formula; space group; theory; remark; energy of mixing from Ga5Sb3Te3 and In5Sb3Te3 in the Pmm2 structure [meV/atom]
InGa4Sb3Te3; Pmm2; LAK; doubtful: it includes the strain energy of another functional's geometry; 15.20